{"formula": "OsAl", "sg": "Pm-3m", "case": "Be migration by the vacancy mechanism, on Al's site, paired with a vacancy of Al", "xc": "optB86b-vdW on r²SCAN geometries", "remark": "not checked against measurements; an upper bound; activation energies built on it missed their lab check", "migration barrier in all three dimensions [eV]": 3.37, "energy of the highest solute–vacancy exchange transition state above the lowest-energy solute–vacancy pair [eV]": 2.83}
{"formula": "Hf", "sg": "P63/mmc, no. 194", "case": "vacancy-mediated migration of K, on Hf's site, paired with a vacancy of Hf", "xc": "RPBE on r²SCAN geometries", "remark": "not checked against measurements", "migration barrier in all three dimensions [eV]": 1.24, "energy of the highest solute–vacancy exchange transition state above the lowest-energy solute–vacancy pair [eV]": 1.24, "solute–vacancy binding energy (positive = attractive) [eV]": 0.64}
{"formula": "TiSi", "sg": "Pnma", "case": "W migration by the vacancy mechanism, on Ti's site, paired with a vacancy of Ti, axes b < c < a", "xc": "optB86b-vdW on r²SCAN geometries", "remark": "not checked against measurements; activation energies built on it missed their lab check", "migration energy along [010] [eV]": 3.92, "upper bound on the migration barrier for three-dimensional diffusion [eV]": 4.15, "energy of the highest solute–vacancy exchange transition state above the lowest-energy solute–vacancy pair [eV]": 3.92}
{"formula": "diffusion of the interstitial Cu along the Σ7 (321)[-111] symmetric tilt grain boundary in rock-salt TiN", "xc": "PBEsol", "remark": "not checked against measurements", "migration energy along [-111] [eV]": 2.79}
{"formula": "TiAlN2", "sg": "I41/amd, no. 141", "case": "vanadium interstitial migration, an ordered alloy", "xc": "PBEsol on r²SCAN geometries", "remark": "not checked against measurements; a lower, disordered structure isn't counted", "migration energy along [001] [eV]": 0.79, "migration barrier in all three dimensions [eV]": 0.89, "dissolution energy of V at the rate-limiting saddle point (reference: bulk vanadium) [eV]": 8.86}
{"formula": "MoN", "sg": "Pnma", "case": "Ge migration by the interstitial mechanism, axes b < c < a", "xc": "RPBE on r²SCAN geometries", "remark": "not checked against measurements; the perfect host can distort, which makes this less sure", "migration energy along [010] [eV]": 2.95, "in-plane migration barrier, (100) plane [eV]": 3.01, "upper bound on the migration barrier for three-dimensional diffusion [eV]": 3.39, "dissolution energy of Ge at the rate-limiting saddle point (reference: bulk germanium) [eV]": 9.61, "E_int − E_min, with E_int for the true interstitial and E_min for the lowest-energy form, on a host site [eV]": 2.00, "migration barrier for purely interstitial diffusion, without occupying a host lattice site [eV]": 2.97}
{"formula": "Ni adatom on Ni/Si-terminated δ-Ni2Si(101)", "case": "ideal cut, lowest-energy termination", "xc": "PBEsol", "remark": "the same calculation in r2SCAN missed its lab check on pure metals' adatoms; uses lower magnetic states in which it wasn't relaxed", "migration energy along [010] [eV]": 0.69, "sum of formation and migration energies for diffusion along [010], stoichiometric composition at 300 °C [eV]": 1.33, "ETS − E(lowest metastable state) on the migration path along [010] [eV]": 0.28}
{"formula": "diffusion of the interstitial Al along the (11-22) twin boundary in WC-type TaN", "xc": "r²SCAN", "remark": "not checked against measurements; some host atoms leave their sites in the lowest form", "migration energy along [1-100] [eV]": 2.65, "migration energy along [11-2-3] [eV]": 0.81, "migration barrier along the easiest direction, referenced to bulk [eV]": -1.92, "migration barrier in the easiest direction minus the bulk's, plus the segregation energy [eV]": -11.36}
{"formula": "rhombohedral LaAlO3", "sg": "R-3c, no. 167", "case": "Ge interstitial migration, path: the lowest for long-range travel, charge 0", "xc": "PBEsol", "remark": "depends on the cell's size; not checked against measurements", "migration energy [eV]": 2.06}
{"formula": "W2C", "sg": "P-31m, no. 162", "case": "vacancy-mediated migration of Hf, on W's site, paired with a vacancy of W", "xc": "PBEsol on r²SCAN geometries", "remark": "not checked against measurements; activation energies built on it missed their lab check", "in-plane migration barrier, (001) plane [eV]": 3.18, "upper bound on the migration barrier for three-dimensional diffusion [eV]": 3.37, "energy of the highest solute–vacancy exchange transition state above the lowest-energy solute–vacancy pair [eV]": 2.92}
{"formula": "MoP", "sg": "P-6m2, no. 187", "case": "vacancy-mediated migration of Ir, on P's site, paired with a vacancy of P", "xc": "PBEsol on r²SCAN geometries", "remark": "not checked against measurements; an upper bound; activation energies built on it missed their lab check", "in-plane migration barrier, (001) plane [eV]": 1.92, "upper bound on the migration barrier for three-dimensional diffusion [eV]": 3.68, "energy of the highest solute–vacancy exchange transition state above the lowest-energy solute–vacancy pair [eV]": 1.32}
{"formula": "diffusion of the pair of substitutional Zr and a vacancy on Al sites along the Σ5 (310)[001] symmetric tilt grain boundary in CsCl-type IrAl", "xc": "RPBE", "remark": "not checked against measurements", "migration energy along [001] [eV]": 3.02}
{"formula": "bixbyite In2O3", "sg": "Ia-3, no. 206", "case": "Ni interstitial migration, path: the lowest for long-range travel, charge +2", "xc": "HSE06", "remark": "a loosely converged saddle; not checked against measurements", "migration energy [eV]": 1.25, "volume of migration, defined as +∂Em/∂p [Å3]": 6.8}
{"formula": "Ni2Al3", "sg": "P-3m1, no. 164", "case": "vacancy-mediated migration of Sb, starting from Sb on Ni's site and a vacancy of Ni, whose lowest pair has Sb moved to Al's site", "xc": "r²SCAN", "remark": "not checked against measurements; an upper bound; activation energies built on it missed their lab check", "in-plane migration barrier, (001) plane [eV]": 2.84, "upper bound on the migration barrier for three-dimensional diffusion [eV]": 3.07, "energy of the highest solute–vacancy exchange transition state above the lowest-energy solute–vacancy pair [eV]": 2.34}
{"formula": "diffusion of the pair of substitutional B and a vacancy on Si sites along the coincidence interface of tetragonal WSi2(110) with Ti-terminated TiN(111)", "case": "matched at 4:9 surface cells, rotated by 0.2°, TiN strained by 1.2% and 0.4%", "xc": "RPBE", "remark": "the same calculation in r2SCAN missed its lab check; an idealized interface", "migration energy along [-111] [eV]": 2.25, "in-plane migration barrier perpendicular to [-111] [eV]": 2.25, "migration barrier along the easiest direction, referenced to bulk [eV]": 1.61, "migration barrier in the easiest direction minus the bulk's, plus the segregation energy [eV]": 0.45}
{"formula": "RhSi", "sg": "Pnma, no. 62", "case": "vacancy-mediated migration of Pd, on Si's site, paired with a vacancy of Si, axes b < a < c", "xc": "PBEsol on r²SCAN geometries", "remark": "not checked against measurements; activation energies built on it missed their lab check", "migration energy along [010] [eV]": 0.60, "upper bound on the migration barrier for three-dimensional diffusion [eV]": 1.94, "energy of the highest solute–vacancy exchange transition state above the lowest-energy solute–vacancy pair [eV]": 0.06}